Calculations on the reaction Cu(hfac)* → Cu(CF3C(O)CC(CF3)O)* + H* on Al-terminated θ-CuAl2(001) (hfac: hexafluoroacetylacetonate) with r2SCAN+rVV10//rev-vdW-DF2 (remark: this method puts whole depositions too far uphill) yield a reaction energy at infinite separation of the adsorbed species of 1.15 eV. With r2SCAN ΔSCF on r2SCAN+rVV10 geometries, we obtain for an N atom (bonded to 2 H and C, and to Ti of the surface) of intact adsorbed aniline on bare TiN(100) (coverage 0.86 per nm²) (remark: its lab check passed, but had no case like this) a BE(N 1s) relative to the Fermi edge with single-line experimental calibration of 401.25 eV, an EB(N 1s) − EB(substrate N 1s) of 4.03 eV, a N 1s initial-state shift vs. the substrate line of 2.37 eV and a final-state (screening) contribution to the N 1s binding energy shift from the substrate line of 1.66 eV. With transition-state theory on rev-vdW-DF2//r2SCAN+rVV10, we obtain for methoxo(methyl)bis(methylcyclopentadienyl)hafnium adsorbed on a full inhibitor layer of 3-hexyne (bound by hexyne → C6H9* + ½ H2; 3.4 per nm²) on bare W(110) (1.48 nm² cell) (remark: not checked against measurements; with estimated vibrations) a base-10 logarithm of the rate constant for desorption of the intact molecule in s⁻¹ at 150 °C of 12.6. With ωB97M(2)//PBE0-D3(BJ), we obtain for the gas-phase reaction Si(NMe2)3(NiPr2) → Si(NMe2)3 + NiPr2 (remark: not checked against measurements) an enthalpy of bond dissociation at 298 K of 398.5 kJ mol⁻¹. With PBEsol on HSE06 geometries, we obtain for the (N_As + Vac_Ga) complex in gallium arsenide (charge -1, spin 1, about Cs symmetry, nucleus: As with 4 Ga at 2.45 to 2.49 Å, 4.09 Å from the atom with the most spin, mean of 2 alike) (remark: the isotropic part lacks core polarization; in a test radical the isotropic part was over 25% off the all-electron value) an isotropic part of the ⁷⁵As hyperfine interaction of 11.6 MHz and a ⁷⁵As anisotropic hyperfine constant b (A∥ = a + 2b) of 6.75 MHz. With r2SCAN with HSE06 band edges, we obtain for C_i in cubic boron nitride (μi = μi(pure element) for every species) (remark: a lower state may be missing; not checked against measurements) a formation energy with the Fermi level at midgap of 10.88 eV and a favoured charge state with the Fermi energy at the middle of the band gap of 0.00 e. With LAK on r2SCAN geometries, we obtain for an O atom (bonded to 3 Ga; to 2 Ga and 1 Zn without the defect; 3.89 Å from the defect) at interstitial H (charge +1; as a hydroxyl; nearest metals Zn at 2.4 Å, Zn at 2.4 Å, Ga at 2.7 Å, In at 2.9 Å and Zn at 3.4 Å) in amorphous InGaZnO4 of low density (4.75 g/cm³) (remark: such values missed their lab check; a learned potential made the glass; the sign means little, as η is near 1) a C_Q(¹⁷O) of -4.81 MHz. With r2SCAN + Boltzmann transport with a constant relaxation time, we obtain for SrPtIn (space group Pnma, no. 62) (structure optimized with r2SCAN, axes chosen so that c > a > b) (remark: this method missed its lab check on Hall coefficients for a constant mean free path; so anisotropic that a polycrystal's value can lie far from the mean) an ordinary RH at 295 K (H ∥ a, low-field limit, negative if electron-like) of 5.83 ×10⁻¹⁰ m³/C, an ordinary RH at 295 K (H ∥ b, low-field limit, negative if electron-like) of -0.870 ×10⁻¹⁰ m³/C, a weak-field ordinary Hall constant at 295 K for a c-axis field (positive if hole-like) of 2.75 ×10⁻¹⁰ m³/C and an ordinary RH at 295 K (low-field limit, directional average, negative if electron-like) of 2.57 ×10⁻¹⁰ m³/C.